Computed values

1. orthorhombic Ca₃Ga₂P₄ (calcium gallium phosphide) [Pnnm, no. 58]: r2SCAN meta-GGA mean on-site interatomic force constant (IFC) for Ca 83 N/m, mean on-site interatomic force constant (IFC) for Ga 132 N/m, mean on-site interatomic force constant (IFC) for P 128 N/m
2. monoclinic MnRh₂Se₂Te₂ [C2/m, no. 12]: r2SCAN meta-GGA mean on-site interatomic force constant (IFC) for Mn 62 N/m, mean on-site interatomic force constant (IFC) for Rh 182 N/m, mean on-site interatomic force constant (IFC) for Te 147 N/m, mean on-site interatomic force constant (IFC) for Se 106 N/m
3. cubic Rb2GeF6 [Fm-3m]: r2SCAN meta-GGA mean on-site interatomic force constant (IFC) for Rb 34 N/m, mean on-site interatomic force constant (IFC) for Ge 623 N/m, mean on-site interatomic force constant (IFC) for F 145 N/m
4. triclinic GaNi₂S₂Se [P1, no. 1]: r2SCAN meta-GGA mean on-site interatomic force constant (IFC) for Ni 115 N/m, mean on-site interatomic force constant (IFC) for Ga 159 N/m, mean on-site interatomic force constant (IFC) for Se 150 N/m, mean on-site interatomic force constant (IFC) for S 169 N/m
5. rhombohedral NaBa₃TaO₆ (sodium barium tantalum oxide) [R3̄c, no. 167]: r2SCAN meta-GGA mean on-site interatomic force constant (IFC) for Na 63 N/m, mean on-site interatomic force constant (IFC) for Ba 109 N/m, mean on-site interatomic force constant (IFC) for Ta 450 N/m, mean on-site interatomic force constant (IFC) for O 142 N/m
6. monoclinic Ni₂MnPtO₈ (nickel manganese platinum oxide) [P2/m, no. 10]: r2SCAN+U mean on-site interatomic force constant (IFC) for Ni 351 N/m, mean on-site interatomic force constant (IFC) for Mn 302 N/m, mean on-site interatomic force constant (IFC) for Pt 673 N/m, mean on-site interatomic force constant (IFC) for O 217 N/m
7. orthorhombic TiIrSi (titanium iridium silicide) [Pnma, no. 62]: r2SCAN meta-GGA mean on-site interatomic force constant (IFC) for Ti 130 N/m, mean on-site interatomic force constant (IFC) for Ir 244 N/m, mean on-site interatomic force constant (IFC) for Si 232 N/m
8. Ca3(BH4)3(BO3) [Cmc21]: r2SCAN meta-GGA mean on-site interatomic force constant (IFC) for Ca 101 N/m, mean on-site interatomic force constant (IFC) for H 144 N/m, mean on-site interatomic force constant (IFC) for B 540 N/m, mean on-site interatomic force constant (IFC) for O 308 N/m
9. monoclinic Ca₂Pd₃O₈ (calcium palladium oxide) [C2/m, no. 12]: r2SCAN meta-GGA mean on-site interatomic force constant (IFC) for Ca 132 N/m, mean on-site interatomic force constant (IFC) for Pd 591 N/m, mean on-site interatomic force constant (IFC) for O 218 N/m
10. Y2MnO4(AsO4) [I-4m2]: r2SCAN+U mean on-site interatomic force constant (IFC) for Y 219 N/m, mean on-site interatomic force constant (IFC) for Mn 693 N/m, mean on-site interatomic force constant (IFC) for As 800 N/m, mean on-site interatomic force constant (IFC) for O 252 N/m
11. triclinic BaCoO₈S₂ [P1̄, no. 2]: r2SCAN+U mean on-site interatomic force constant (IFC) for Ba 87 N/m, mean on-site interatomic force constant (IFC) for Co 173 N/m, mean on-site interatomic force constant (IFC) for S 1234 N/m, mean on-site interatomic force constant (IFC) for O 362 N/m
12. trigonal LaGaIrO₆ (lanthanum gallium iridium oxide) [P3̄1c, no. 163]: r2SCAN meta-GGA mean on-site interatomic force constant (IFC) for La 124 N/m, mean on-site interatomic force constant (IFC) for Ga 250 N/m, mean on-site interatomic force constant (IFC) for Ir 756 N/m, mean on-site interatomic force constant (IFC) for O 208 N/m
13. beta-mercury(II) chromate: r2SCAN meta-GGA mean on-site interatomic force constant (IFC) for Hg 117 N/m, mean on-site interatomic force constant (IFC) for Cr 936 N/m, mean on-site interatomic force constant (IFC) for O 240 N/m
14. monoclinic Sr₂HoMoO₆ (strontium holmium molybdenum oxide) [P2₁/c, no. 14]: r2SCAN+U mean on-site interatomic force constant (IFC) for Sr 101 N/m, mean on-site interatomic force constant (IFC) for Ho 271 N/m, mean on-site interatomic force constant (IFC) for Mo 481 N/m, mean on-site interatomic force constant (IFC) for O 169 N/m
15. rhombohedral Rb₃KTl₄Cl₈ (rubidium potassium thallium chloride) [R3̄m, no. 166]: r2SCAN+rVV10 mean on-site interatomic force constant (IFC) for Rb 38 N/m, mean on-site interatomic force constant (IFC) for K 29 N/m, mean on-site interatomic force constant (IFC) for Tl 26 N/m, mean on-site interatomic force constant (IFC) for Cl 29 N/m
16. rhombohedral B₂NiO₆Si [R3̄, no. 148]: r2SCAN+U mean on-site interatomic force constant (IFC) for Ni 183 N/m, mean on-site interatomic force constant (IFC) for Si 469 N/m, mean on-site interatomic force constant (IFC) for B 641 N/m, mean on-site interatomic force constant (IFC) for O 406 N/m
17. IrF4 [Fdd2]: r2SCAN meta-GGA mean on-site interatomic force constant (IFC) for Ir 733 N/m, mean on-site interatomic force constant (IFC) for F 177 N/m
18. monoclinic CFN₂Y [P2₁/m, no. 11]: r2SCAN meta-GGA mean on-site interatomic force constant (IFC) for Y 206 N/m, mean on-site interatomic force constant (IFC) for C 904 N/m, mean on-site interatomic force constant (IFC) for N 519 N/m, mean on-site interatomic force constant (IFC) for F 108 N/m
19. L-FMg₂N: r2SCAN meta-GGA mean on-site interatomic force constant (IFC) for Mg 170 N/m, mean on-site interatomic force constant (IFC) for N 232 N/m, mean on-site interatomic force constant (IFC) for F 82 N/m
20. hexagonal O₉Si₃SrZr [P6̄c2, no. 188]: r2SCAN meta-GGA mean on-site interatomic force constant (IFC) for Sr 72 N/m, mean on-site interatomic force constant (IFC) for Zr 388 N/m, mean on-site interatomic force constant (IFC) for Si 758 N/m, mean on-site interatomic force constant (IFC) for O 330 N/m
21. orthorhombic BS₃Tb [Pna2₁, no. 33]: r2SCAN meta-GGA mean on-site interatomic force constant (IFC) for Tb 112 N/m, mean on-site interatomic force constant (IFC) for B 293 N/m, mean on-site interatomic force constant (IFC) for S 171 N/m
22. LiVO2(TeO3) [P212121]: r2SCAN meta-GGA mean on-site interatomic force constant (IFC) for Li 49 N/m, mean on-site interatomic force constant (IFC) for V 673 N/m, mean on-site interatomic force constant (IFC) for Te 423 N/m, mean on-site interatomic force constant (IFC) for O 238 N/m
23. rhombohedral Ca₆NP₃ [R3̄, no. 148]: r2SCAN+rVV10 mean on-site interatomic force constant (IFC) for Ca 93 N/m, mean on-site interatomic force constant (IFC) for P 103 N/m, mean on-site interatomic force constant (IFC) for N 104 N/m
24. litidionite (CuKNaO₁₀Si₄): r2SCAN meta-GGA mean on-site interatomic force constant (IFC) for K 41 N/m, mean on-site interatomic force constant (IFC) for Na 39 N/m, mean on-site interatomic force constant (IFC) for Cu 205 N/m, mean on-site interatomic force constant (IFC) for Si 770 N/m, mean on-site interatomic force constant (IFC) for O 357 N/m
25. monoclinic BiIn₃S₆ (bismuth indium sulfide) [P2₁/m, no. 11]: r2SCAN+rVV10 mean on-site interatomic force constant (IFC) for Bi 100 N/m, mean on-site interatomic force constant (IFC) for In 127 N/m, mean on-site interatomic force constant (IFC) for S 111 N/m
26. Ga2SeS2 [I41md]: r2SCAN+rVV10 mean on-site interatomic force constant (IFC) for Ga 182 N/m, mean on-site interatomic force constant (IFC) for Se 120 N/m, mean on-site interatomic force constant (IFC) for S 162 N/m
27. tetragonal CdCu₂Se₄Si [I4̄2m, no. 121]: r2SCAN meta-GGA mean on-site interatomic force constant (IFC) for Cu 60 N/m, mean on-site interatomic force constant (IFC) for Cd 82 N/m, mean on-site interatomic force constant (IFC) for Si 219 N/m, mean on-site interatomic force constant (IFC) for Se 143 N/m
28. orthorhombic lithium manganese(II) phosphate [Cmcm, no. 63]: r2SCAN+U mean on-site interatomic force constant (IFC) for Li 57 N/m, mean on-site interatomic force constant (IFC) for Mn 138 N/m, mean on-site interatomic force constant (IFC) for P 1003 N/m, mean on-site interatomic force constant (IFC) for O 325 N/m
29. orthorhombic Ba₂ScAlS₅ (barium scandium aluminum sulfide) [Cmc2₁, no. 36]: r2SCAN+rVV10 mean on-site interatomic force constant (IFC) for Ba 84 N/m, mean on-site interatomic force constant (IFC) for Sc 134 N/m, mean on-site interatomic force constant (IFC) for Al 189 N/m, mean on-site interatomic force constant (IFC) for S 111 N/m
30. Al11O15N [P1]: r2SCAN meta-GGA mean on-site interatomic force constant (IFC) for Al 365 N/m, mean on-site interatomic force constant (IFC) for O 294 N/m, mean on-site interatomic force constant (IFC) for N 438 N/m
31. olivine-type lithium lutetium orthosilicate: r2SCAN meta-GGA mean on-site interatomic force constant (IFC) for Li 40 N/m, mean on-site interatomic force constant (IFC) for Lu 266 N/m, mean on-site interatomic force constant (IFC) for Si 742 N/m, mean on-site interatomic force constant (IFC) for O 283 N/m
32. monoclinic Ag₂HgS₃SiTe [Cm, no. 8]: r2SCAN+rVV10 mean on-site interatomic force constant (IFC) for Ag 50 N/m, mean on-site interatomic force constant (IFC) for Hg 62 N/m, mean on-site interatomic force constant (IFC) for Si 254 N/m, mean on-site interatomic force constant (IFC) for Te 125 N/m, mean on-site interatomic force constant (IFC) for S 142 N/m